Calculated properties

TiMg4N4 (space group No. 2) by phonons at Γ and the response to a field (r²SCAN) => low-frequency dielectric constant used as input to AMSET 12.3, effective POP energy 78 meV